orthorhombic MgLi5Mn3Ni3 in #44; DFT (PBEsol); density of states within about 0.4 eV of the Fermi level: 0.593 states/eV per atom; spin polarisation near the Fermi level: -44.88 %; largest spin moment on one atom: 3.759 μB
Hf2TiSnTe6S2 in P2/m; r2SCAN+rVV10; density of states within about 0.4 eV of the Fermi level: 0.304 states/eV per atom
orthorhombic PtSiGe in #74; DFT-LDA; density of states within about 0.4 eV of the Fermi level: 0.342 states/eV per atom
spinel CuCr2Te4, spins parallel; LDA (VWN); density of states within about 0.4 eV of the Fermi level: 0.321 states/eV per atom; spin polarisation near the Fermi level: 41.06 %; largest spin moment on one atom: 2.825 μB; vs experiment: CuCr2Te4 (spinel, Fd-3m): ordered moment 1.982 μB (for Cr, 298 K, B site)
monoclinic TaW3S5Se3 in #8, +2% biaxial strain in the (100) plane; rev-vdW-DF2; density of states within about 0.4 eV of the Fermi level: 0.266 states/eV per atom; energy relative to the unstrained cell: 11.24 meV/atom; mean in-plane stress, positive in tension: 4.660 GPa
Sc2In3B2N7 in I4mm; DFT (PBEsol); density of states within about 0.4 eV of the Fermi level: 0.281 states/eV per atom
Ta5Ga6 in Cmmm, at 20 GPa; WC; density of states within about 0.4 eV of the Fermi level: 0.395 states/eV per atom
hexagonal NbW4CrN6 in #187, spins ferromagnetic; SCAN; density of states within about 0.4 eV of the Fermi level: 0.622 states/eV per atom; largest spin moment on one atom: 0.000 μB
Co3Ni3Ge2Si4 in Pm; DFT (PBEsol) (remark: doubtful: the average over energy may be far from the value at the Fermi level itself, and can even change the other way); density of states within about 0.4 eV of the Fermi level: 0.543 states/eV per atom
hexagonal Nb4GaC3 in #194; OFR2; density of states within about 0.4 eV of the Fermi level: 0.318 states/eV per atom
monoclinic ordered Zn0.5Hg0.5AsP in #5, C2 order with 83% unlike pairs; SCAN+rVV10; density of states within about 0.4 eV of the Fermi level: 0.064 states/eV per atom
monoclinic CuAsN2 in #5; SCAN; density of states within about 0.4 eV of the Fermi level: 0.419 states/eV per atom
orthorhombic ordered Hf2Fe2CuRhAl0.5In1.5 in #42, +0.5% biaxial strain in the (001) plane; DFT (PBEsol); density of states within about 0.4 eV of the Fermi level: 0.649 states/eV per atom; largest spin moment on one atom: 1.083 μB; energy relative to the unstrained cell: 0.480 meV/atom; mean in-plane stress, positive in tension: 1.095 GPa
Ca4Ir4Si3Ge in R3; HSE12s; density of states within about 0.4 eV of the Fermi level: 0.475 states/eV per atom
orthorhombic Ta6MoW4Co in #44; HSE06 hybrid DFT; density of states within about 0.4 eV of the Fermi level: 0.472 states/eV per atom
orthorhombic CrHfCN in #74; r2SCAN+rVV10; density of states within about 0.4 eV of the Fermi level: 0.188 states/eV per atom; spin polarisation near the Fermi level: 42.12 %; largest spin moment on one atom: 2.509 μB
RuZr5N5 in C2/m; LAK; density of states within about 0.4 eV of the Fermi level: 0.510 states/eV per atom
rhombohedral Ta3In2Se6 in #155; r2SCAN meta-GGA; density of states within about 0.4 eV of the Fermi level: 0.311 states/eV per atom
Ti4Pd4Cu4Ga2AlIn in I-42m, on the lattice of Zr4Pd4Cu4Ga2AlIn; r2SCAN meta-GGA; density of states within about 0.4 eV of the Fermi level: 0.511 states/eV per atom
trigonal Cs2FeF6 in #164, spins ferromagnetic; DFT (PBEsol); density of states within about 0.4 eV of the Fermi level: 0.432 states/eV per atom; spin polarisation near the Fermi level: 43.59 %; largest spin moment on one atom: 3.282 μB
tetragonal Ga7N5P2 in #119, +2% uniaxial strain along [001]; DFT (PBEsol); density of states within about 0.4 eV of the Fermi level: 0.077 states/eV per atom; energy relative to the unstrained cell: 2.006 meV/atom; uniaxial stress, positive in tension: 2.379 GPa
orthorhombic Co2PtSnGe in #38, at 6 GPa; DFT (PBEsol); density of states within about 0.4 eV of the Fermi level: 0.896 states/eV per atom; largest spin moment on one atom: 1.173 μB
orthorhombic Ag3AlF8 in #21, +2% uniaxial strain along [100]; AM05; density of states within about 0.4 eV of the Fermi level: 0.535 states/eV per atom
trigonal NbPt4Se8Te2 in #156; rVV10; density of states within about 0.4 eV of the Fermi level: 0.390 states/eV per atom; shear modulus (Hill average): 25.85 GPa; Young's modulus (Hill average): 65.63 GPa; elastic constant C11: 134.2 GPa; elastic constant C12: 44.46 GPa; elastic constant C13: 30.51 GPa
WTi2IrO8 in Cmm2; r2SCAN meta-GGA; density of states within about 0.4 eV of the Fermi level: 0.220 states/eV per atom
In9GaPb2 in P4/mmm, +1.5% biaxial strain in the (010) plane, other dimensions held; r2SCAN meta-GGA; density of states within about 0.4 eV of the Fermi level: 0.468 states/eV per atom; energy relative to the unstrained cell: 3.367 meV/atom; mean in-plane stress, positive in tension: 1.325 GPa
monoclinic Ta3WAs4 in #8; r2SCAN meta-GGA; density of states within about 0.4 eV of the Fermi level: 0.381 states/eV per atom; energy relative to the Cc order: -0.031 meV/atom
monoclinic Cs2NiRhS4 in #13; r2SCAN+rVV10; density of states within about 0.4 eV of the Fermi level: 0.283 states/eV per atom; spin polarisation near the Fermi level: 91.44 %; largest spin moment on one atom: 0.954 μB
rhombohedral Hg5Cd2Te7 in #166, on the lattice of Hg5Zn2Te7; r2SCAN meta-GGA (remark: doubtful); density of states within about 0.4 eV of the Fermi level: 0.436 states/eV per atom
monoclinic ordered Ge1.25Si1.75C in #6; DFT (PBEsol); density of states within about 0.4 eV of the Fermi level: 0.116 states/eV per atom
rhombohedral In4Ga3P5As2 in #160, on the lattice of In4Ga3P5Sb2; optPBE-vdW; density of states within about 0.4 eV of the Fermi level: 0.462 states/eV per atom
C10H8Cl2AgI2N2 in P-1, -1.2% biaxial strain in the (001) plane; DFT-LDA; density of states within about 0.4 eV of the Fermi level: 0.110 states/eV per atom